Calculations on Pb<sub>3</sub>Sr [Pm-3m] (+2% biaxial strain in the (111) plane) with DFT-PBEsol yield a density of states within about 0.2 eV of the Fermi level of 0.347 states/eV per atom, an energy relative to the unstrained cell of 5.651 meV/atom and a mean in-plane stress, positive in tension of 1.470 GPa. Calculations on NiCo<sub>2</sub>Fe [P4mm] (on the lattice of FeCo2Pd) with DFT-PBEsol yield a density of states within about 0.2 eV of the Fermi level of 0.969 states/eV per atom, a mean Fermi velocity of 3.038 10⁵ m/s, a spin polarisation near the Fermi level of -63.01 % and a largest spin moment on one atom of 2.804 μB. With DFT-PBE, we obtain for InCd<sub>2</sub>Ag<sub>4</sub>Pd [R-3m] (at 6 GPa) a density of states within about 0.2 eV of the Fermi level of 0.274 states/eV per atom. With DFT (LDA), we obtain for Sn<sub>2</sub>Ag<sub>3</sub>Ni<sub>3</sub> [Pmm2] (-0.8% uniaxial strain along [001]) a density of states within about 0.2 eV of the Fermi level of 0.631 states/eV per atom.